Simulation summary

compound & space group & system & theory & remark & ⁶⁹Ga principal hyperfine coupling constant (smallest in magnitude) [MHz] & middle principal value of A(⁶⁹Ga) by magnitude [MHz] & largest-magnitude principal value of the ⁶⁹Ga hyperfine tensor [MHz] \\
\hline
beta-gallium oxide & C2/m, no. 12 & O vacancy paired with an In-on-Ga substitution, charge +1, spin 1/2, on the Ga site with 4 O at a mean 1.84 Å and the O site with 3 Ga at a mean 1.91 Å, about Cs symmetry, nucleus: Ga with 5 O at 1.90 to 2.03 Å, 3.31 Å from the atom with the most spin, mean of 2 alike & HSE06 hybrid DFT & this charge is never the stable one; the isotropic part lacks core polarization & 40.2 & 40.7 & 64.2 \\